## W2MoSiC4 (P3m1), P3m1 order with 40% unlike pairs
PET-MAD-S 1.6 (machine-learned potential) results
volume: 12 Å^3/atom